First-principles data

tetragonal LiAg2Tl (I4/mmm, tetragonal)
functional: WC
remark: doubtful
Fermi-surface average of v_F: 10.65 10⁵ m/s

trigonal AlAgCu2 (P-3m1, trigonal)
functional: LDA
Fermi-surface average of v_F: 8.297 10⁵ m/s

hexagonal ordered Hf0.5Ti0.5N (P-6m2, hexagonal)
functional: PBE
remark: doubtful
Fermi-surface average of v_F: 3.972 10⁵ m/s

hexagonal Mn2CO (P-6m2, hexagonal)
functional: MS2
Fermi-surface average of v_F: 3.869 10⁵ m/s
largest local magnetic moment (spin contribution): 3.126 μ_B

AuCu3-type YSn3 (Pm-3m), -3.6% uniaxial strain along [111]
functional: PBE
Fermi-surface average of v_F: 6.744 10⁵ m/s
ΔE vs. the undeformed cell: 6.832 meV atom⁻¹
σ (uniaxial, tension positive): -2.536 GPa

cubic ordered Mg0.5Cd0.5 (Pm-3m, cubic)
functional: PBEsol
remark: doubtful
Fermi-surface average of v_F: 12.45 10⁵ m/s

rhombohedral CuScPCl (R3m, rhombohedral)
functional: PBE+D3(BJ)
Fermi-surface average of v_F: 2.484 10⁵ m/s
spin polarisation in the vicinity of the Fermi level: 47.77 %
largest local magnetic moment (spin contribution): 0.235 μ_B

hexagonal ZrN (P6_3/mmc, hexagonal)
functional: vdW-DF-C09
remark: doubtful
Fermi-surface average of v_F: 4.754 10⁵ m/s

rhombohedral IrAl3 (R-3m, rhombohedral)
functional: vdW-DF-cx
remark: doubtful
Fermi-surface average of v_F: 6.290 10⁵ m/s

orthorhombic CaSn (Cmcm, orthorhombic)
functional: WC
remark: doubtful
Fermi-surface average of v_F: 4.147 10⁵ m/s

hexagonal BaAs2 (P6/mmm, hexagonal)
functional: TPSS
remark: doubtful
Fermi-surface average of v_F: 4.021 10⁵ m/s

Mn2PCl (P3m1)
functional: rev-vdW-DF2
Fermi-surface average of v_F: 1.566 10⁵ m/s
largest local magnetic moment (spin contribution): 3.450 μ_B

tetragonal NaSn2 (I4/mmm, tetragonal)
functional: PBE+D3
remark: doubtful
Fermi-surface average of v_F: 8.316 10⁵ m/s

rhombohedral MoAg (R-3m, rhombohedral)
functional: LDA
remark: doubtful
Fermi-surface average of v_F: 6.082 10⁵ m/s

cubic ReO3
functional: PBE
Fermi-surface average of v_F: 8.545 10⁵ m/s

trigonal ZrMoN2 (P-3m1, trigonal)
functional: r2SCAN
Fermi-surface average of v_F: 3.430 10⁵ m/s

B2 AuLi
functional: r2SCAN
remark: doubtful
Fermi-surface average of v_F: 10.20 10⁵ m/s

CsCl-type TaRu
functional: r2SCAN+SOC
remark: doubtful
Fermi-surface average of v_F: 3.079 10⁵ m/s

beta1-Ni3Si, at 5 GPa
functional: revPBE
Fermi-surface average of v_F: 1.645 10⁵ m/s

CsCl-type FeSi
functional: PBE
Fermi-surface average of v_F: 2.485 10⁵ m/s

tetragonal ordered Al0.5Ga0.5 (P4/mmm, tetragonal), at 6 GPa
functional: PBE
Fermi-surface average of v_F: 15.16 10⁵ m/s

YZr3 (Pm-3m)
functional: r2SCAN
Fermi-surface average of v_F: 3.475 10⁵ m/s

cubic RuGe2 (Fm-3m, cubic), on the lattice of RuCu2
functional: PBE
remark: doubtful
Fermi-surface average of v_F: 5.023 10⁵ m/s

dhcp Pd, +3% biaxial strain in the (0001) plane
functional: PBE
remark: doubtful
Fermi-surface average of v_F: 2.063 10⁵ m/s

hexagonal CrSb (P6_3/mmc, hexagonal), on the lattice of CrAs
functional: PBE
remark: doubtful
Fermi-surface average of v_F: 3.357 10⁵ m/s

L12 Ni3Ge, at 2 GPa
functional: PBEsol
Fermi-surface average of v_F: 1.637 10⁵ m/s

tetra-auricupride (AuCu), +1% biaxial strain in the (001) plane
functional: r2SCAN
remark: doubtful
Fermi-surface average of v_F: 9.960 10⁵ m/s
ΔE vs. the undeformed cell: 1.501 meV atom⁻¹

trigonal TiMoN2 (P-3m1, trigonal), on the lattice of ZrMoN2
functional: PBE
Fermi-surface average of v_F: 3.206 10⁵ m/s

hcp Na
functional: PBEsol
remark: doubtful
Fermi-surface average of v_F: 10.61 10⁵ m/s

SiGe (P63/mmc)
functional: LDA
Fermi-surface average of v_F: 11.60 10⁵ m/s

4H-Au (P63/mmc), -1.5% uniaxial strain along [0001]
functional: PBEsol
Fermi-surface average of v_F: 12.86 10⁵ m/s
ΔE vs. the undeformed cell: 0.839 meV atom⁻¹
σ (uniaxial, tension positive): -0.994 GPa

tetragonal CoPtSi2 (P4mm, tetragonal)
functional: WC
Fermi-surface average of v_F: 3.544 10⁵ m/s